At the rev-vdW-DF2 level, CNH2/C54-TiSi2(131) (Si/Ti-terminated, axis convention a < b < c) shows a shortest interfacial C–Si bond, adsorbate C to surface Si of 1.84 Å, a shortest interfacial C–Ti bond, adsorbate C to surface Ti of 2.03 Å, a shortest interfacial N–Ti bond, adsorbate N to surface Ti of 2.20 Å, a r(C–N) within the adsorbate of 1.42 Å and a r(N–H) within the adsorbate of 1.02 Å.

At the rev-vdW-DF2 level, HCN/NiSi(010) (Ni/Si-terminated, axis convention b < a < c) shows a shortest interfacial C–Si bond, adsorbate C to surface Si of 1.94 Å, a shortest interfacial N–Si bond, adsorbate N to surface Si of 1.76 Å, a r(C–H) within the adsorbate of 1.10 Å and a r(C–N) within the adsorbate of 1.28 Å.

At the rev-vdW-DF2 level, CNH2(ads) on Si-terminated WSi2(112), tetragonal phase shows a shortest interfacial C–Si bond, adsorbate C to surface Si of 1.84 Å, a shortest interfacial C–W bond, adsorbate C to surface W of 2.41 Å, a r(C–N) within the adsorbate of 1.39 Å and a r(N–H) within the adsorbate of 1.02 Å.

At the rev-vdW-DF2 level, CH2C(CH2)C(CH)CH adsorbed on Ru/Si-terminated CsCl-type RuSi(110) (remark: the surface itself rearranges) shows a shortest interfacial C–Si bond, adsorbate C to surface Si of 1.86 Å, a shortest interfacial C–Ru bond, adsorbate C to surface Ru of 2.13 Å and a max. C-C bond length (adsorbate) of 1.51 Å.

According to rev-vdW-DF2, CCC adspecies on the Si termination of CoSi2(111) (remark: the surface itself rearranges) has a shortest interfacial C–Si bond, adsorbate C to surface Si of 1.88 Å, a shortest interfacial C–Co bond, adsorbate C to surface Co of 1.96 Å and a max. C-C bond length (adsorbate) of 1.50 Å.

At the rev-vdW-DF2 level, Si-terminated IrSi(011) slab (axes b < a < c) carrying adsorbed CCC shows a shortest interfacial C–Si bond, adsorbate C to surface Si of 1.86 Å, a shortest interfacial C–Ir bond, adsorbate C to surface Ir of 2.16 Å and a max. C-C bond length (adsorbate) of 1.36 Å.

According to rev-vdW-DF2, Si-terminated PtSi(011) slab (axes b < a < c) carrying adsorbed CH3CCHCH has a shortest interfacial C–Si bond, adsorbate C to surface Si of 1.87 Å, a shortest interfacial C–Pt bond, adsorbate C to surface Pt of 2.27 Å, a r(C–H) within the adsorbate of 1.10 Å and a max. C-C bond length (adsorbate) of 1.50 Å.

According to rev-vdW-DF2, CCC adsorbed on Si-terminated ZrSi2(021) (axes c < a < b) has a shortest interfacial C–Si bond, adsorbate C to surface Si of 1.79 Å, a shortest interfacial C–Zr bond, adsorbate C to surface Zr of 2.35 Å and a max. C-C bond length (adsorbate) of 1.33 Å.